DFT results

reaction Ir(EtCp)(chd)* → Ir(EtCp)* + chd* on Ir(100), chd: 1,3-cyclohexadiene / r2SCAN+rVV10//rev-vdW-DF2 (remark: the same calculation in rev-vdW-DF2 missed its lab check; an adsorbed state has a lower form, perhaps behind a barrier; a much lower path may exist; DFT didn't follow the whole path) / activation barrier relative to the adsorbed reactant: 2.69 eV
the reaction HCHO* → HCO* + H* on Rh(111) precovered with 1.9 (EtCp) per nm², 1.57 nm² cell / optB88-vdW//rev-vdW-DF2 (remark: the same calculation in rev-vdW-DF2 missed its lab check on clean surfaces' barriers) / activation barrier relative to the adsorbed reactant: 0.19 eV / reverse reaction barrier with respect to separately adsorbed products: 0.74 eV
reaction MoCp2Cl2* → Mo(cyclo[CCHCHCHCH])CpCl2* + H* on Mo(110) precovered with 9.1 NH per nm², surface cell area 1.75 nm² / r2SCAN+rVV10//rev-vdW-DF2 (remark: the same calculation in rev-vdW-DF2 missed its lab check on clean surfaces' barriers; the layer rearranges into a higher form than its reference, and a lower one may exist; an adsorbed state may be short-lived; the layer has a lower arrangement that the search missed; the barrier may be too low, as DFT didn't follow the whole path) / activation barrier relative to the adsorbed reactant: 0.29 eV
decomposition of surface-bound CH3CH2I to surface-bound CH2CH2I and H on Ru(0001) with 4.9 coadsorbed I atoms per nm², surface cell area 1.02 nm² / rev-vdW-DF2 (remark: this method missed its lab check on clean surfaces' barriers) / activation barrier relative to the adsorbed reactant: 1.06 eV / ETS − E(gas-phase reactant): 0.34 eV
the reaction C2* → 2 C* on Al-terminated NiAl(100) / RPBE//rev-vdW-DF2 (remark: the saddle has no imaginary mode on a rigid slab) / activation barrier relative to the adsorbed reactant: 2.16 eV